First-principles data

HSE06 hybrid DFT predicts that orthorhombic ReBaN3 (Cmcm) (at the lattice parameters of BaMnN3) has a calculated energy gap of 0.00 eV. HISS predicts that cubic PbNi3 (Pm-3m) has a softest optical mode frequency at q = 0 (negative if unstable) of 119.7 cm⁻¹.